Simulation summary

## cubic InP (#216), undissociated screw dislocation, Burgers vector 1/2⟨110⟩, line along ⟨110⟩, core structure: shuffle set, in the middle of a six-membered ring, dipole array with cores 20 Å apart
r2SCAN results
remark: this method missed its lab check; the lowest core is split in two, so its energy depends on the cell
core energy relative to the lowest-energy core structure in r2SCAN: 0.021 eV/Å